Calculations on Ag<sub>2</sub>SnS<sub>2</sub>Te (Imm2) with revPBE0 yield a calculated smallest direct gap of 1.625 eV.
With LDA, we obtain for MgCN<sub>2</sub> (R-3m) (under 12 GPa pressure) a calculated smallest direct gap of 4.803 eV.
With HSEsol, we obtain for CoPS<sub>4</sub> (C2/m) a calculated smallest direct gap of 1.573 eV.
With HSE06, we obtain for LaSc<sub>5</sub>O<sub>9</sub> (Cm) (-0.8% uniaxial strain parallel to [010]) a calculated smallest direct gap of 4.943 eV.
Calculations on InBP<sub>2</sub> (R3m) with HSE06 yield a calculated smallest direct gap of 0.895 eV.
Calculations on BSi2As (I-42d) (-0.5% biaxial strain in the (100) plane) with r2SCAN yield a calculated smallest direct gap of 0.219 eV.
Calculations on AlSb<sub>2</sub>O<sub>4</sub>Br (P4/mmm) with r2SCAN+D4 yield a calculated smallest direct gap of 2.091 eV.
Calculations on NaIBr<sub>6</sub> (R-3) with HSE06 yield a calculated smallest direct gap of 2.776 eV, a Voigt–Reuss–Hill shear modulus of 3.92 GPa, an E<sub>VRH</sub> of 10.21 GPa, an elastic constant C<sub>11</sub> of 13.44 GPa, an elastic constant C<sub>12</sub> of 4.57 GPa and an elastic constant C<sub>13</sub> of 5.95 GPa.
With HSE06, we obtain for Sr2AgCuAs2 (No. 187) a calculated smallest direct gap of 0.536 eV and a reciprocal of the direction-averaged inverse hole effective mass of 0.092 m0.
With LDA, we obtain for CaTlO<sub>6</sub>I (P312) a calculated smallest direct gap of 1.723 eV.
Calculations on Li<sub>2</sub>TlAlSe<sub>4</sub> (I-4) ((001) biaxial strain, ε = -1%) with DD-PBE0 yield a calculated smallest direct gap of 2.534 eV.
With HSE06, we obtain for In3Al3NP5 (P3m1) (at 4.5 GPa) a calculated smallest direct gap of 0.369 eV.
Calculations on C<sub>5</sub>N<sub>4</sub> (R3c) with LC-ωPBE yield a calculated smallest direct gap of 13.70 eV.
With HSE06, we obtain for ZnCu2GeS3Te (Cm) (+3% shear deformation between [001] and [010]) a calculated smallest direct gap of 1.209 eV, a strain energy of 2.146 meV/atom and a τ<sub>shear</sub> of 1.103 GPa.
With HSE06, we obtain for Si<sub>6</sub>CSn<sub>2</sub>Ge<sub>3</sub> (C2) ((001) biaxial strain, ε = +0.8%) a calculated smallest direct gap of 0.482 eV.
Calculations on Na<sub>2</sub>CaSnSTe<sub>3</sub> (Cm) with HSE06 yield a calculated smallest direct gap of 2.001 eV.
With GLLB-SC, we obtain for Ruddlesden-Popper Ba<sub>2</sub>SnO<sub>4</sub> (I4/mmm) (+1.5% uniaxial strain parallel to [100]) a calculated smallest direct gap of 5.464 eV.
Calculations on Ge<sub>7</sub>Si (Cm) (+6.75% shear, axes [100] and [010]) with HISS+SOC yield a calculated smallest direct gap of 0.927 eV, a strain energy of 16.87 meV/atom and a τ<sub>shear</sub> of 3.624 GPa.
Calculations on Be<sub>4</sub>ZnSe<sub>5</sub> (I-4m2) with r2SCAN0 yield a calculated smallest direct gap of 4.522 eV.
With r2SCAN, we obtain for LiAlO<sub>2</sub> (P4<sub>1</sub>2<sub>1</sub>2) a calculated smallest direct gap of 5.498 eV.
With r2SCAN, we obtain for HgMg<sub>3</sub>Te<sub>4</sub> (Amm2) (-2% uniaxial strain parallel to [001]) a calculated smallest direct gap of 1.316 eV.
With HSE06, we obtain for LiScRhAs (F-43m) a calculated smallest direct gap of 1.142 eV and a reciprocal of the direction-averaged inverse hole effective mass of 0.251 m0.
With HSE06, we obtain for TlSbBr<sub>6</sub> (C2/m) a calculated smallest direct gap of 1.752 eV.
With revTPSS, we obtain for SbInF<sub>6</sub> (R-3) a calculated smallest direct gap of 3.682 eV.